Simulation summary

pristine RuO₂(110), ordered monolayer of the thiol C8H18S (R-SH → RS* + H*, R = octyl, H* on a surface anion), grafting density 3.4 molecules/nm², 2 per simulation cell by r2SCAN+rVV10 on rev-vdW-DF2 geometries (remark: not checked against measurements; r2SCAN+rVV10's magnetism here may be an artefact) -> work function of the uncoated surface 5.61 eV
unmodified nickel (111), ordered monolayer of the amine C18H39N (R-NH2 → RNH2*, R = octadecyl), grafting density 4.81 molecules/nm², 1 per simulation cell by optB88-vdW on rev-vdW-DF2 geometries (remark: not checked against measurements; noisy by about 0.05 eV) -> work function of the uncoated surface 5.39 eV
unmodified iridium (111), ordered monolayer of the alcohol C12H26O (R-OH → RO* + ½ H2, R = dodecyl), grafting density 3.93 molecules/nm², 1 per simulation cell by r2SCAN+rVV10 on rev-vdW-DF2 geometries (remark: not checked against measurements) -> work function of the uncoated surface 5.63 eV
unmodified copper (110), ordered monolayer of the phosphonic acid C18H39O3P (R-PO(OH)2 → RPO3H* + ½ H2, R = octadecyl), grafting density 3.19 molecules/nm², 2 per simulation cell by r2SCAN+rVV10 on rev-vdW-DF2 geometries (remark: not checked against measurements) -> work function of the uncoated surface 4.55 eV
unmodified aluminum (111), ordered monolayer of the thiol C6H6S (R-SH → RS* + ½ H2, R = phenyl), grafting density 4.15 molecules/nm², 2 per simulation cell by optB88-vdW on rev-vdW-DF2 geometries (remark: not checked against measurements; noisy by about 0.05 eV) -> work function of the uncoated surface 4.21 eV
Ta-terminated (0001) face of θ-TaN, ordered monolayer of the carboxylic acid C5H10O2 (R-COOH → RCOO* + ½ H2, R = butyl), grafting density 3.84 molecules/nm², 2 per simulation cell by rev-vdW-DF2 (remark: not checked against measurements) -> work function of the uncoated surface 5.26 eV
unmodified platinum (111), ordered monolayer of the carboxylic acid C12H24O3 (R-COOH → RCOO* + ½ H2, R = 11-hydroxyundecyl), grafting density 5 molecules/nm², 1 per simulation cell by optB88-vdW on rev-vdW-DF2 geometries (remark: not checked against measurements; noisy by about 0.05 eV) -> work function of the uncoated surface 5.99 eV
unmodified rhenium (0001), ordered monolayer of the carboxylic acid C7H6O2 (R-COOH → RCOO* + ½ H2, R = phenyl), grafting density 5.08 molecules/nm², 2 per simulation cell by optB88-vdW on rev-vdW-DF2 geometries (remark: not checked against measurements; noisy by about 0.05 eV) -> work function of the uncoated surface 5.26 eV
bare WC(0001), ending in W, ordered monolayer of the phosphonic acid C12H27O3P (R-PO(OH)2 → RPO3H* + ½ H2, R = dodecyl), grafting density 3.42 molecules/nm², 1 per simulation cell by optB88-vdW on rev-vdW-DF2 geometries (remark: not checked against measurements; noisy by about 0.05 eV) -> work function of the uncoated surface 5.08 eV
pristine RuAl(110), ordered monolayer of the carboxylic acid C12H22O2 (R-COOH → RCOO* + ½ H2, R = undec-10-enyl), grafting density 3.99 molecules/nm², 1 per simulation cell by optB88-vdW on rev-vdW-DF2 geometries (remark: not checked against measurements; r2SCAN+rVV10's magnetism here may be an artefact; noisy by about 0.05 eV) -> work function of the uncoated surface 4.91 eV
unmodified gold (111), ordered monolayer of the amine C12H27N (R-NH2 → RNH2*, R = dodecyl), grafting density 3.92 molecules/nm², 2 per simulation cell by optB88-vdW on rev-vdW-DF2 geometries (remark: not checked against measurements; noisy by about 0.05 eV; without the herringbone reconstruction) -> work function of the uncoated surface 5.51 eV
unmodified niobium (110), ordered monolayer of the carboxylic acid C13H26O2 (R-COOH → RCOO* + ½ H2, R = dodecyl), grafting density 3.72 molecules/nm², 2 per simulation cell by r2SCAN+rVV10 on rev-vdW-DF2 geometries (remark: not checked against measurements) -> work function of the uncoated surface 4.66 eV